Computed values

Sr + Cs system (two neutral atoms in free space), lowest-lying state found, measured from the free-atom dissociation limit by scalar-relativistic CCSD(T) (remark: not checked against measurements) → interaction energy (1.6 Å apart) 39.33 eV, interaction energy (1.8 Å apart) 21.76 eV, interaction energy (2 Å apart) 12.59 eV, interaction energy (2.2 Å apart) 7.424 eV, interaction energy (2.4 Å apart) 4.648 eV, interaction energy (2.6 Å apart) 3.066 eV
Cl + Rh system (two neutral atoms in free space), lowest-lying state found, measured from the free-atom dissociation limit by scalar-relativistic Hartree-Fock (remark: not checked against measurements) → interaction energy (1.2 Å apart) 43.36 eV, interaction energy (1.3 Å apart) 27.82 eV, interaction energy (1.4 Å apart) 17.75 eV, interaction energy (1.5 Å apart) 11.06 eV, interaction energy (1.6 Å apart) 6.551 eV, interaction energy (1.8 Å apart) 1.409 eV
Fe + Ag system (two neutral atoms in free space), lowest-lying state found, measured from the free-atom dissociation limit by scalar-relativistic ωB97M-V (remark: not checked against measurements) → interaction energy (2.2 Å apart) -0.490 eV
homonuclear pair of neutral zinc atoms in isolation, lowest-lying state found, measured from the free-atom dissociation limit by scalar-relativistic PBE0 (remark: not checked against measurements) → interaction energy (0.25 Å apart) 9301.4 eV, interaction energy (0.3 Å apart) 6074.9 eV, interaction energy (0.35 Å apart) 4105.6 eV, interaction energy (0.4 Å apart) 2762.1 eV, interaction energy (0.45 Å apart) 1919.7 eV, interaction energy (0.5 Å apart) 1381.0 eV
an isolated pair of neutral Xe and La atoms, lowest electronic state found, relative to the separate atoms by scalar-relativistic Hartree-Fock (remark: not checked against measurements) → interaction energy (0.8 Å apart) 826.6 eV, interaction energy (0.9 Å apart) 538.5 eV, interaction energy (1 Å apart) 361.8 eV, interaction energy (1.1 Å apart) 252.6 eV, interaction energy (1.2 Å apart) 181.6 eV, interaction energy (1.3 Å apart) 132.9 eV
an isolated pair of neutral S and Re atoms, lowest electronic state found, relative to the separate atoms by scalar-relativistic ωB97M-V (remark: not checked against measurements; lacks spin-orbit coupling, which matters here) → interaction energy (1 Å apart) 125.6 eV, interaction energy (1.1 Å apart) 78.71 eV, interaction energy (1.2 Å apart) 49.53 eV, interaction energy (1.3 Å apart) 29.70 eV, interaction energy (1.4 Å apart) 16.93 eV, interaction energy (1.5 Å apart) 8.712 eV
S + Rb system (two neutral atoms in free space), lowest-lying state found, measured from the free-atom dissociation limit by scalar-relativistic r2SCAN (remark: not checked against measurements) → interaction energy (0.5 Å apart) 1177.5 eV, interaction energy (0.6 Å apart) 663.7 eV, interaction energy (0.7 Å apart) 409.8 eV, interaction energy (0.8 Å apart) 269.9 eV, interaction energy (0.9 Å apart) 181.7 eV, interaction energy (1 Å apart) 122.0 eV
Cr + Hg system (two neutral atoms in free space), lowest-lying state found, measured from the free-atom dissociation limit by scalar-relativistic r2SCAN (remark: not checked against measurements) → interaction energy (1.3 Å apart) 50.86 eV, interaction energy (1.4 Å apart) 34.27 eV, interaction energy (1.5 Å apart) 23.33 eV, interaction energy (1.6 Å apart) 15.85 eV, interaction energy (1.8 Å apart) 6.902 eV, interaction energy (2 Å apart) 2.755 eV
Sr + In system (two neutral atoms in free space), lowest-lying state found, measured from the free-atom dissociation limit by scalar-relativistic CCSD(T) (remark: not checked against measurements) → interaction energy (1.5 Å apart) 34.68 eV, interaction energy (1.6 Å apart) 24.77 eV, interaction energy (1.8 Å apart) 12.96 eV, interaction energy (2 Å apart) 6.895 eV, interaction energy (2.2 Å apart) 3.620 eV, interaction energy (2.4 Å apart) 1.822 eV
H + Cs system (two neutral atoms in free space), lowest-lying state found, measured from the free-atom dissociation limit by scalar-relativistic CCSD(T) (remark: not checked against measurements) → interaction energy (0.7 Å apart) 58.26 eV, interaction energy (0.8 Å apart) 37.91 eV, interaction energy (0.9 Å apart) 25.08 eV, interaction energy (1 Å apart) 16.87 eV, interaction energy (1.1 Å apart) 11.65 eV, interaction energy (1.2 Å apart) 7.981 eV
an isolated pair of neutral Sc and Tl atoms, lowest electronic state found, relative to the separate atoms by scalar-relativistic PBE0 (remark: not checked against measurements) → interaction energy (0.3 Å apart) 9607.7 eV, interaction energy (0.35 Å apart) 6450.6 eV, interaction energy (0.4 Å apart) 4437.6 eV, interaction energy (0.45 Å apart) 3137.3 eV, interaction energy (0.5 Å apart) 2284.7 eV, interaction energy (0.6 Å apart) 1289.0 eV
Mo + Xe system (two neutral atoms in free space), lowest-lying state found, measured from the free-atom dissociation limit by scalar-relativistic Hartree-Fock (remark: not checked against measurements) → interaction energy (0.8 Å apart) 662.8 eV, interaction energy (0.9 Å apart) 428.6 eV, interaction energy (1 Å apart) 286.7 eV, interaction energy (1.1 Å apart) 195.2 eV, interaction energy (1.2 Å apart) 134.7 eV, interaction energy (1.3 Å apart) 93.87 eV
Ti + Pd system (two neutral atoms in free space), lowest-lying state found, measured from the free-atom dissociation limit by scalar-relativistic r2SCAN (remark: not checked against measurements) → interaction energy (0.25 Å apart) 10385.4 eV, interaction energy (0.3 Å apart) 6838.2 eV, interaction energy (0.35 Å apart) 4583.7 eV, interaction energy (0.4 Å apart) 3203.6 eV, interaction energy (0.45 Å apart) 2307.8 eV, interaction energy (0.5 Å apart) 1703.1 eV
an isolated pair of neutral Cl and Ru atoms, lowest electronic state found, relative to the separate atoms by scalar-relativistic CCSD(T) (remark: not checked against measurements) → interaction energy (0.8 Å apart) 291.6 eV, interaction energy (0.9 Å apart) 175.3 eV, interaction energy (1 Å apart) 106.6 eV, interaction energy (1.1 Å apart) 65.53 eV, interaction energy (1.2 Å apart) 40.70 eV, interaction energy (1.3 Å apart) 25.01 eV
homonuclear pair of neutral phosphorus atoms in isolation, lowest-lying state found, measured from the free-atom dissociation limit by scalar-relativistic CCSD(T) (remark: not checked against measurements) → interaction energy (0.125 Å apart) 11340.2 eV, interaction energy (0.15 Å apart) 8306.2 eV, interaction energy (0.2 Å apart) 4822.5 eV, interaction energy (0.25 Å apart) 3031.0 eV, interaction energy (0.3 Å apart) 2043.2 eV, interaction energy (0.35 Å apart) 1466.8 eV
P + Rh system (two neutral atoms in free space), lowest-lying state found, measured from the free-atom dissociation limit by scalar-relativistic CCSD(T) (remark: not checked against measurements) → interaction energy (0.5 Å apart) 1247.2 eV, interaction energy (0.6 Å apart) 713.1 eV, interaction energy (0.7 Å apart) 433.0 eV, interaction energy (0.8 Å apart) 269.3 eV, interaction energy (0.9 Å apart) 164.2 eV, interaction energy (1 Å apart) 98.26 eV
an isolated pair of neutral Mg and Sr atoms, lowest electronic state found, relative to the separate atoms by scalar-relativistic MP2 (remark: not checked against measurements) → interaction energy (3.5 Å apart) 0.083 eV, interaction energy (3.75 Å apart) -0.010 eV
K + La system (two neutral atoms in free space), lowest-lying state found, measured from the free-atom dissociation limit by scalar-relativistic Hartree-Fock (remark: not checked against measurements) → interaction energy (2 Å apart) 8.620 eV, interaction energy (2.2 Å apart) 4.874 eV, interaction energy (2.4 Å apart) 2.849 eV, interaction energy (2.6 Å apart) 1.720 eV, interaction energy (2.8 Å apart) 1.058 eV, interaction energy (3 Å apart) 0.645 eV
Ga + Cd system (two neutral atoms in free space), lowest-lying state found, measured from the free-atom dissociation limit by scalar-relativistic PBE0 (remark: not checked against measurements) → interaction energy (0.3 Å apart) 9211.6 eV, interaction energy (0.35 Å apart) 6162.7 eV, interaction energy (0.4 Å apart) 4314.3 eV, interaction energy (0.45 Å apart) 3103.5 eV, interaction energy (0.5 Å apart) 2209.4 eV, interaction energy (0.6 Å apart) 1181.4 eV
Mg + W system (two neutral atoms in free space), lowest-lying state found, measured from the free-atom dissociation limit by scalar-relativistic ωB97M-V (remark: not checked against measurements; lacks spin-orbit coupling, which matters here) → interaction energy (0.9 Å apart) 165.3 eV, interaction energy (1 Å apart) 108.9 eV, interaction energy (1.1 Å apart) 72.46 eV, interaction energy (1.2 Å apart) 47.73 eV, interaction energy (1.3 Å apart) 31.79 eV, interaction energy (1.4 Å apart) 21.68 eV
Li + Br system (two neutral atoms in free space), lowest-lying state found, measured from the free-atom dissociation limit by scalar-relativistic Hartree-Fock (remark: not checked against measurements) → interaction energy (1.4 Å apart) 4.019 eV, interaction energy (1.5 Å apart) 1.454 eV, interaction energy (1.6 Å apart) -0.324 eV, interaction energy (1.8 Å apart) -2.317 eV
C + In system (two neutral atoms in free space), lowest-lying state found, measured from the free-atom dissociation limit by scalar-relativistic MP2 (remark: not checked against measurements) → interaction energy (1.6 Å apart) 1.131 eV, interaction energy (1.8 Å apart) -1.438 eV, interaction energy (2 Å apart) -2.530 eV
Be + Mn system (two neutral atoms in free space), lowest-lying state found, measured from the free-atom dissociation limit by scalar-relativistic r2SCAN (remark: not checked against measurements) → interaction energy (0.8 Å apart) 47.65 eV, interaction energy (0.9 Å apart) 28.33 eV, interaction energy (1 Å apart) 17.40 eV, interaction energy (1.1 Å apart) 11.11 eV, interaction energy (1.2 Å apart) 7.329 eV, interaction energy (1.3 Å apart) 4.909 eV
S + I system (two neutral atoms in free space), lowest-lying state found, measured from the free-atom dissociation limit by scalar-relativistic r2SCAN (remark: not checked against measurements) → interaction energy (0.6 Å apart) 917.5 eV, interaction energy (0.7 Å apart) 552.6 eV, interaction energy (0.8 Å apart) 345.7 eV, interaction energy (0.9 Å apart) 227.1 eV, interaction energy (1 Å apart) 153.7 eV, interaction energy (1.1 Å apart) 105.1 eV
N + Ti system (two neutral atoms in free space), lowest-lying state found, measured from the free-atom dissociation limit by scalar-relativistic LDA (remark: not checked against measurements) → interaction energy (0.8 Å apart) 58.53 eV, interaction energy (0.9 Å apart) 29.38 eV, interaction energy (1 Å apart) 13.19 eV, interaction energy (1.1 Å apart) 3.915 eV, interaction energy (1.2 Å apart) -1.582 eV, interaction energy (1.3 Å apart) -4.804 eV
B + Cs system (two neutral atoms in free space), lowest-lying state found, measured from the free-atom dissociation limit by scalar-relativistic Hartree-Fock (remark: not checked against measurements) → interaction energy (1.2 Å apart) 33.12 eV, interaction energy (1.3 Å apart) 22.62 eV, interaction energy (1.4 Å apart) 15.62 eV, interaction energy (1.5 Å apart) 10.97 eV, interaction energy (1.6 Å apart) 7.830 eV, interaction energy (1.8 Å apart) 4.099 eV
an isolated pair of neutral S and Pt atoms, lowest electronic state found, relative to the separate atoms by scalar-relativistic LDA (remark: not checked against measurements; lacks spin-orbit coupling, which matters here) → interaction energy (1.6 Å apart) -0.327 eV, interaction energy (1.8 Å apart) -4.838 eV, interaction energy (2 Å apart) -5.876 eV
Pd + Pt system (two neutral atoms in free space), lowest-lying state found, measured from the free-atom dissociation limit by scalar-relativistic LDA (remark: not checked against measurements) → interaction energy (0.9 Å apart) 427.5 eV, interaction energy (1 Å apart) 260.6 eV
homonuclear pair of neutral manganese atoms in isolation, lowest-lying state found, measured from the free-atom dissociation limit by scalar-relativistic Hartree-Fock (remark: not checked against measurements) → interaction energy (1.8 Å apart) 6.442 eV, interaction energy (2 Å apart) 3.951 eV, interaction energy (2.2 Å apart) 2.478 eV, interaction energy (2.4 Å apart) 1.460 eV
C + K system (two neutral atoms in free space), lowest-lying state found, measured from the free-atom dissociation limit by scalar-relativistic ωB97M-V (remark: not checked against measurements) → interaction energy (0.1 Å apart) 8559.9 eV, interaction energy (0.125 Å apart) 6025.3 eV, interaction energy (0.15 Å apart) 4465.3 eV, interaction energy (0.2 Å apart) 2683.2 eV, interaction energy (0.25 Å apart) 1714.6 eV, interaction energy (0.3 Å apart) 1141.9 eV
He + In system (two neutral atoms in free space), lowest-lying state found, measured from the free-atom dissociation limit by scalar-relativistic r2SCAN (remark: not checked against measurements) → interaction energy (0.07 Å apart) 11401.3 eV, interaction energy (0.1 Å apart) 6611.5 eV, interaction energy (0.125 Å apart) 4562.0 eV, interaction energy (0.15 Å apart) 3318.3 eV, interaction energy (0.2 Å apart) 1970.2 eV, interaction energy (0.25 Å apart) 1280.0 eV
Na + Sn system (two neutral atoms in free space), lowest-lying state found, measured from the free-atom dissociation limit by scalar-relativistic ωB97M-V (remark: not checked against measurements) → interaction energy (1.2 Å apart) 40.59 eV, interaction energy (1.3 Å apart) 27.04 eV, interaction energy (1.4 Å apart) 18.43 eV, interaction energy (1.5 Å apart) 12.78 eV, interaction energy (1.6 Å apart) 8.936 eV, interaction energy (1.8 Å apart) 4.236 eV